DFT results

Si(SiH3)F3 → Si(SiH3)F2 + F (gas phase)
functional: B2GP-PLYP-D3(BJ)//ωB97X-D3(BJ)
remark: not checked against measurements
bond dissociation energy at 0 K: 6.78 eV

amorphous HfO2 surface with an OH density of 6.7 nm⁻², reaction O-H* + Ta(NMe2)5 → O-Ta(NMe2)4* + HNMe2 (first ligand exchange), surface cell area 1.19 nm²
functional: transition-state theory on r2SCAN+rVV10
remark: this method missed its lab check on barriers; a barrierless path may exist; a more strongly bound state lies off this path; one patch of a glass that a learned potential made
log10 of the rate constant of crossing the barrier in s⁻¹ (from the adsorbed state, 100 °C): 10.8
log10 of the rate constant of crossing the barrier in s⁻¹ (from the adsorbed state, 200 °C): 11.0
log10 of the rate constant of crossing the barrier in s⁻¹ (from the adsorbed state, 300 °C): 11.1
log10 of the rate constant of crossing the barrier in s⁻¹ (from the adsorbed state, 400 °C): 11.2